Calculated properties

Y5NiAu4 (P4/mmm) | LDA | density of states within about 0.2 eV of the Fermi energy 0.656 states/eV per atom
Ni2PdSi4(11-20) surface (No. 166), 9.1 Å film | PBEsol | density of states within about 0.2 eV of the Fermi energy 0.319 states/eV per atom
Sn6MgBa2 (No. 164) | PBEsol (remark: doubtful) | density of states within about 0.2 eV of the Fermi energy 0.459 states/eV per atom
Mg3Ge2 (P43212), (100) surface, 8.0 Å film | PBEsol | density of states within about 0.2 eV of the Fermi energy 0.233 states/eV per atom
TiCeGe(100) surface (No. 129), 6.0 Å film | PBEsol | density of states within about 0.2 eV of the Fermi energy 2.828 states/eV per atom | spin polarisation in the vicinity of the Fermi level 42.04 % | largest single-site spin moment (m_max) 0.924 μ_B
PtCs4O4(100) surface (No. 87), 8.5 Å film | PBEsol | density of states within about 0.2 eV of the Fermi energy 1.405 states/eV per atom
Ta2Rh2In, (001) film, about 8 Å thick (on the ordered crystal's own axes), with V for the outermost Ta | rVV10 | density of states within about 0.2 eV of the Fermi energy 1.364 states/eV per atom | spin polarisation in the vicinity of the Fermi level 74.99 % | largest single-site spin moment (m_max) 1.901 μ_B
L12 Mn3Sb(111) surface, 4.3 Å film | PBEsol | density of states within about 0.2 eV of the Fermi energy 1.291 states/eV per atom | spin polarisation in the vicinity of the Fermi level -6.07 % | largest single-site spin moment (m_max) 2.106 μ_B
Y3Sc7 (C2/m), (110) surface, 9.0 Å film | r2SCAN+D3(BJ)-ATM | density of states within about 0.2 eV of the Fermi energy 2.027 states/eV per atom
Zn2Rh4Sr3, (001) thin film, about 8 Å thick (on the ordered crystal's own axes), with Pt for the outermost Rh | WC+SOC (remark: doubtful) | density of states within about 0.2 eV of the Fermi energy 0.756 states/eV per atom
Hf2NiAsP (P63/mmc), (10-10) surface, 13.0 Å film | PBEsol | density of states within about 0.2 eV of the Fermi energy 0.344 states/eV per atom
LaYInGa, (110) film, about 8 Å thick, with Pb for the outermost In | HISS+SOC | density of states within about 0.2 eV of the Fermi energy 0.564 states/eV per atom
molybdenum phosphide (MoP), (110) thin film, about 8 Å thick | HSE06 | density of states within about 0.2 eV of the Fermi energy 0.504 states/eV per atom
PdRbF6(11-20) surface (No. 166), 11.6 Å film | HSE03 (remark: doubtful: the cells may be in different spin or electronic states, so their differences needn't come from the stated change) | density of states within about 0.2 eV of the Fermi energy 0.595 states/eV per atom
MgSrBa2(110) surface (No. 123), 9.2 Å film | r2SCAN (remark: doubtful) | density of states within about 0.2 eV of the Fermi energy 1.444 states/eV per atom
Zr2Fe2CSi2(100) surface (No. 12), 4.0 Å film | MVS | density of states within about 0.2 eV of the Fermi energy 0.815 states/eV per atom